Computed values

crystal, space group, case, method, remark, result
As1 Ni1 O3, R-3c, -, MACE-MPA-0 (machine-learned potential), not the ground state; doubtful: it relaxed to a cell whose proportions differ from the given one's by over 8%, min. optical phonon freq. at Γ (imag. as negative) -276.6 1/cm
L12 Cu3Ag, Pm-3m, -, AM05, -, min. optical phonon freq. at Γ (imag. as negative) 151.0 1/cm
Al1 Ga2 Sb3, I-4m2, -2% biaxial strain in the (001) plane, DFT (PBEsol), -, min. optical phonon freq. at Γ (imag. as negative) 47.90 1/cm
dhcp aluminum, P63/mmc, +0.75% shear strain between [1-100] and [11-20], DFT (PBE), -, min. optical phonon freq. at Γ (imag. as negative) 79.68 1/cm
MoTe2, -, "sheet, +1.2% biaxial strain in its plane", PET-OMat-S (machine-learned potential), -, min. optical phonon freq. at Γ (imag. as negative) 114.0 1/cm
Nb1 Si4 W1, Amm2, -, PET-OMat-S (machine-learned potential), -, min. optical phonon freq. at Γ (imag. as negative) 94.31 1/cm
Bi1 K1 Li6 O6, R-3m, "+1.5% uniaxial strain along [1-100], other dimensions held", DFT (PBE), -, min. optical phonon freq. at Γ (imag. as negative) 77.63 1/cm; average high-frequency dielectric constant 3.864; static refractive index n(0) averaged over directions 1.966
La2 O6 Sc1 Y1, P21/c, -, MACE-MPA-0 (machine-learned potential), -, min. optical phonon freq. at Γ (imag. as negative) 81.60 1/cm
NbSe2, -, "sheet, on the lattice of NbS2", PET-OMAD-S (machine-learned potential), -, min. optical phonon freq. at Γ (imag. as negative) 131.3 1/cm
trigonal tellurium, -, -, PET-OMat-S+D3(BJ) (machine-learned potential), -, min. optical phonon freq. at Γ (imag. as negative) 81.29 1/cm
L12 Ag3In, -, -, DFT (PBEsol), -, min. optical phonon freq. at Γ (imag. as negative) 97.20 1/cm
Cd2 Mg1 S1 Se2, P-3m1, on the lattice of MgPb2SSe2, PET-OMat-S (machine-learned potential), -, min. optical phonon freq. at Γ (imag. as negative) -108.1 1/cm
Ga1 In1 Mg1 O4, R3m, -, DFT (PBEsol), -, min. optical phonon freq. at Γ (imag. as negative) 98.27 1/cm; average high-frequency dielectric constant 4.013; static refractive index n(0) averaged over directions 2.003; signed birefringence (nε − nω) -0.054
PbSi5N8, Pm, -, GFN1-xTB (tight binding), -, min. optical phonon freq. at Γ (imag. as negative) 70.24 1/cm
Pb1 Se1 Te1 Zn1, R3m, -, DFT (r2SCAN), -, min. optical phonon freq. at Γ (imag. as negative) 24.43 1/cm
Mo3 S4 Se2, -, "2D sheet, +1% biaxial strain in its plane", DFT (LDA), -, min. optical phonon freq. at Γ (imag. as negative) 110.7 1/cm
Ca1 O6 Sr1 Zr2, Imm2, -, SevenNet-l3i5 (machine-learned potential), -, min. optical phonon freq. at Γ (imag. as negative) 23.37 1/cm
S2 Se1 Te1 Zn4, P3m1, -, DFT (PBE), -, min. optical phonon freq. at Γ (imag. as negative) 39.11 1/cm
MgZnSiO4, Imma, -, MACE-MPA-0 (machine-learned potential), -, min. optical phonon freq. at Γ (imag. as negative) 89.13 1/cm
Ge1 Mg4 O8 Si1, P3m1, -, DFT (PBEsol), -, min. optical phonon freq. at Γ (imag. as negative) 133.2 1/cm; average high-frequency dielectric constant 3.007; static refractive index n(0) averaged over directions 1.734; signed birefringence (nε − nω) 0.047
Fe1 Pt3, Pm-3m, on the lattice of Ni3Fe, MACE-MPA-0 (machine-learned potential), -, min. optical phonon freq. at Γ (imag. as negative) 195.2 1/cm
CdMg3SSe3, R3m, -, DFT (PBEsol), -, min. optical phonon freq. at Γ (imag. as negative) 58.70 1/cm; average high-frequency dielectric constant 5.124; static refractive index n(0) averaged over directions 2.264; signed birefringence (nε − nω) -0.019
InTe, I4/mcm, "+3% biaxial strain in the (001) plane, other dimensions held", DFT (PBEsol), -, min. optical phonon freq. at Γ (imag. as negative) -50.38 1/cm
Ca1 Cu1 O1 S1, Pmmm, -, DFT (LDA), -, min. optical phonon freq. at Γ (imag. as negative) -162.8 1/cm